[r²SCAN+rVV10] Ge(100)-2×1 surface saturated with H–Ge–Ge–OH dimers, all oriented the same way within a row, Cl atom (in AlCl2; bonded to Al; one of 2 alike) of the adsorbed product of the step O-H* + AlCl3 → O-AlCl2* + HCl, areal coverage of 0.78 per square nanometer (remark: the product may have lower forms): d_Cl-Al = 2.11 Å, z − z(top heavy atom of the adsorbate-free surface) = 2.8 Å